Computed values

SnSSe (space group Pccm) by LDA → energy per atom referenced to the Ima2-ordered phase with 71% unlike pairs 1.393 meV per atom